Formula	Space group	Case	Functional	Remark	Result
Zr2PdSi2	Immm	(100) surface, 3.8 Å film	DFT (LDA)	-	density of states within about 0.2 eV of the Fermi level 0.955 states/eV per atom
Au2ScMgSi2	P-6m2	(11-20) slab, film 4.2 angstroms in thickness	TM	-	density of states within about 0.2 eV of the Fermi level 0.660 states/eV per atom
AgIrMoW	Pmma	(001) slab, film 9.8 angstroms in thickness	DFT-HSE06	-	density of states within about 0.2 eV of the Fermi level 0.731 states/eV per atom
WNb2	I4/mmm	-	DFT (LDA)	-	density of states within about 0.2 eV of the Fermi level 0.963 states/eV per atom; mean Fermi velocity 5.284 10⁵ m/s
Li2CaGe	Fm-3m	(110) surface, 11.6 Å film	DFT-r2SCAN	-	density of states within about 0.2 eV of the Fermi level 0.192 states/eV per atom
CoTi	Pnma	-	DFT (LDA)	-	density of states within about 0.2 eV of the Fermi level 0.874 states/eV per atom
GaCuLa	P-62m	(10-10) slab, film 12.2 angstroms in thickness	DFT-r2SCAN	-	density of states within about 0.2 eV of the Fermi level 0.717 states/eV per atom
Pt8Cr2V	Immm	(001) slab, film 11.5 angstroms in thickness	DFT-PBEsol	-	density of states within about 0.2 eV of the Fermi level 0.955 states/eV per atom; spin polarisation near the Fermi level 31.57 %; largest spin moment on one atom 2.737 μB
NiVGe	Pnma	(001) slab, film 7.0 angstroms in thickness	DFT-HSE06	-	density of states within about 0.2 eV of the Fermi level 0.417 states/eV per atom
In2Zr6N	Fm-3m	(111) slab, film 10.3 angstroms in thickness	optPBE-vdW	-	density of states within about 0.2 eV of the Fermi level 1.451 states/eV per atom
Sc3RhNi2Sn3	-	(10-10) film, about 13 Å thick (on the ordered crystal's own axes), with Ti for the outermost Sc	DFT-HSE06	-	density of states within about 0.2 eV of the Fermi level 0.246 states/eV per atom; spin polarisation near the Fermi level 23.79 %; largest spin moment on one atom 0.992 μB
Au2Pt	P-3m1	(11-20) slab, film 7.1 angstroms in thickness	DFT-HSE06	-	density of states within about 0.2 eV of the Fermi level 0.315 states/eV per atom
SnHfSc	P4/nmm	-	r2SCAN+SOC	-	density of states within about 0.2 eV of the Fermi level 0.567 states/eV per atom
TiTa2Ge6	-	(001) film, about 14 Å thick ({0001} on the underlying hexagonal axes), with Nb for the outermost Ta	DFT-PBEsol	-	density of states within about 0.2 eV of the Fermi level 0.701 states/eV per atom
MnCu2In	Fm-3m	(110) surface, 8.6 Å film	SCAN+rVV10	-	density of states within about 0.2 eV of the Fermi level 0.450 states/eV per atom; largest spin moment on one atom 4.285 μB
Hf4Mn	I4/m	(110) surface, 10.9 Å film	vdW-DF-cx	-	density of states within about 0.2 eV of the Fermi level 1.200 states/eV per atom
Ti3GeC	Cmcm	(110) slab, film 6.0 angstroms in thickness	DFT (LDA)	-	density of states within about 0.2 eV of the Fermi level 0.964 states/eV per atom
VPt	P4/mmm	(110) surface, 5.7 Å film	DFT-r2SCAN	-	density of states within about 0.2 eV of the Fermi level 1.041 states/eV per atom
InCu2Nd	Fm-3m	-	DFT-PBEsol	-	density of states within about 0.2 eV of the Fermi level 2.335 states/eV per atom; mean Fermi velocity 1.147 10⁵ m/s; spin polarisation near the Fermi level 75.47 %; largest spin moment on one atom 3.119 μB
Ag4Ti	I4/m	(100) slab, film 12.8 angstroms in thickness	DFT-PBEsol	doubtful: the average over energy may be far from the value at the Fermi level itself, and can even change the other way	density of states within about 0.2 eV of the Fermi level 0.685 states/eV per atom
Pd2Pt8Rh	C2/m	(100) slab, film 20.3 angstroms in thickness	WC	-	density of states within about 0.2 eV of the Fermi level 1.847 states/eV per atom
AlTa2	-	film, in (101) orientation,, about 10 Å thick, with boron in place of the outermost aluminum	DFT-PBEsol	-	density of states within about 0.2 eV of the Fermi level 0.689 states/eV per atom
RhPdZnGa	P4mm	-	DFT-r2SCAN	-	density of states within about 0.2 eV of the Fermi level 0.311 states/eV per atom; mean Fermi velocity 6.138 10⁵ m/s
AlPtLaSi2	I4mm	(100) slab, film 6.5 angstroms in thickness	r2SCAN+SOC	-	density of states within about 0.2 eV of the Fermi level 0.435 states/eV per atom